DFT results

amorphous SiO2 with 4.1 OH per nm², reaction O-H* + Ru(cymene)(chd) → O-Ru(cymene)(chd·H)* (Ru(cymene)(chd) = (1,3-cyclohexadiene)(p-cymene)ruthenium) at a full inhibitor layer of bis(dimethylamino)dimethylsilane (bound by SiMe2(NMe2)2 + H* → SiC4H12N* + C2H7N; 2.1 per nm²), 1.45 nm² cell
functional: r2SCAN+rVV10
remark: not checked against measurements; one patch of a glass that a learned potential made; the slab has a lower form
E(adsorbed products) − E(separated reactants): 0.52 eV